With r2SCAN+rVV10, we obtain for α-quicksilver a formation energy of 0.00 eV/atom.
Calculations on Y₃Bi₂Cu₄O₆ in #164 with r2SCAN meta-GGA yield a formation energy of -2.00 eV/atom.
Calculations on RbAsSeS₅ in #31 (no spin) with r2SCAN+rVV10 yield a formation energy of -0.34 eV/atom.
Calculations on molybdenum diphosphide (MoP₂) in #6 with DFT (PBEsol) yield a formation energy of -0.44 eV/atom.
Calculations on BaAl₂Si₃S₁₀ in #124 with r2SCAN+rVV10 yield a formation energy of -1.15 eV/atom.
With r2SCAN meta-GGA, we obtain for Pt₂Ga₃Al in #224 a formation energy of -0.71 eV/atom.
Calculations on VGa₃ in #139 with r2SCAN+rVV10 yield a formation energy of -0.22 eV/atom.
With HSE06 hybrid DFT, we obtain for magnesium germanium diarsenide (MgGeAs₂) in #122 a formation energy of -0.34 eV/atom.
With r2SCAN meta-GGA, we obtain for Co₃SeS in #146 a formation energy of -0.10 eV/atom.
Calculations on Au₂SiO₃ in #76 with HSE06 hybrid DFT yield a formation energy of -1.32 eV/atom.
Calculations on YPa3N4 in P4/nmm with r2SCAN meta-GGA yield a formation energy of -1.83 eV/atom.
With r2SCAN meta-GGA, we obtain for Mn₅Si₂ in #92 a formation energy of -0.24 eV/atom.
With r2SCAN meta-GGA, we obtain for Pd₃AlTaSe₄ in #215 a formation energy of -0.34 eV/atom.
With r2SCAN meta-GGA, we obtain for Ta₆V₁₃WS₃₈ in #147 a formation energy of -1.11 eV/atom.
Calculations on Tl₂OsO₅ in #14 with r2SCAN meta-GGA yield a formation energy of -0.98 eV/atom.
Calculations on CsZr₉Se₁₂ in #189 with r2SCAN meta-GGA yield a formation energy of -1.41 eV/atom.